* SrCu3Sn4O12 [Im-3]: PBEsol net magnetic moment μ 0.1 μB/atom
* Zr2SnSSe5 [Cm]: r2SCAN (remark: doubtful: it includes the strain energy of another functional's geometry) E_f -1.2 eV atom⁻¹